According to r²SCAN+rVV10, the (21-34) surface of NaInSe2 (space group R-3m) has an E<sub>surf</sub> of 0.51 J m-2.

At the r²SCAN+rVV10 level, the CuGeNO(111) surface (space group Pmc2<sub>1</sub>, orthorhombic) (remark: may be polar) shows an E<sub>surf</sub> of 1.51 J m-2.

According to r²SCAN+D4, the Ge<sub>2</sub>Te<sub>3</sub>(01-1) surface (space group P1, triclinic) has an E<sub>surf</sub> of 0.21 J m-2.

According to GGA-PBEsol, the AuLi<sub>6</sub>(130) surface (space group Cmcm, orthorhombic) has an E<sub>surf</sub> of 0.59 J m-2.

According to r2SCAN meta-GGA, the Hf<sub>4</sub>IrNi(310) surface (space group I422, tetragonal) has an E<sub>surf</sub> of 2.04 J m-2.

At the r²SCAN+rVV10 level, the Ga<sub>4</sub>SSb<sub>2</sub>Sn(112) surface (space group I-42m, tetragonal) (remark: may be polar) shows an E<sub>surf</sub> of 0.75 J m-2.

At the r2SCAN meta-GGA level, the In<sub>3</sub>Nb<sub>13</sub>(013) surface (space group Amm2, orthorhombic) shows an E<sub>surf</sub> of 1.90 J m-2.

According to r2SCAN meta-GGA, the (101) surface of TiTa6W5 (space group Immm) has an E<sub>surf</sub> of 3.14 J m-2.

At the r2SCAN meta-GGA level, the dolomite-type C<sub>2</sub>MgO<sub>6</sub>Sr(10-14) surface shows an E<sub>surf</sub> of 0.50 J m-2.

According to r²SCAN+rVV10, the (110) surface of Cu3GaTe4 (space group Pmn21) has an E<sub>surf</sub> of 0.51 J m-2.

According to r2SCAN meta-GGA, the Co<sub>4</sub>Fe<sub>2</sub>GaSi(01-15) surface (space group R-3m, rhombohedral) has an E<sub>surf</sub> of 2.61 J m-2.

According to r2SCAN meta-GGA, the palmierite-type Ba<sub>3</sub>Nb<sub>2</sub>O<sub>8</sub>(01-12) surface has an E<sub>surf</sub> of 0.66 J m-2.

According to r2SCAN meta-GGA, the Al<sub>3</sub>FeSc<sub>4</sub>(103) surface (space group P4/mmm, tetragonal) has an E<sub>surf</sub> of 1.61 J m-2.

According to r²SCAN+rVV10, the As<sub>4</sub>BeCdSn<sub>2</sub>(102) surface (space group I-42m, tetragonal) has an E<sub>surf</sub> of 0.80 J m-2.

According to r²SCAN+rVV10, the Ba<sub>6</sub>Bi<sub>3</sub>O(221) surface (space group Cmc2<sub>1</sub>, orthorhombic) has an E<sub>surf</sub> of 0.42 J m-2.

At the r2SCAN meta-GGA level, the AgGaSe<sub>4</sub>Zn<sub>2</sub>(110) surface (space group I-42m, tetragonal) shows an E<sub>surf</sub> of 0.38 J m-2.